Simulation summary

Within r2SCAN meta-GGA, YPt2Ga in P63/mmc, hexagonal is found to have an E_f of -1.14 eV/atom. Within r2SCAN meta-GGA, HfV2Ga4 in I4/mmm, tetragonal is found to have an E_f of -0.44 eV/atom.